ScVSb, (001) thin film, approximately 13 Å thick, indexed in the ordered unit cell, with Zr on the outermost Sc sites; PBEsol; ⟨dNN⟩: 2.717 Å; out-of-plane distance between the outermost atoms: 11.18 Å; nearest-neighbour distance from a substitution site to the rest of the slab: 2.840 Å